DFT results

We ran HSE06 on Mn2 Ni1 O16 Pt1 S4 (space group C2/m) (remark: doubtful: it includes the strain energy of another functional's geometry) and found that its E_mix (ref. MnNiS₂O₈ and MnPtS₂O₈, both P3̄m1) is 7.276 meV/atom.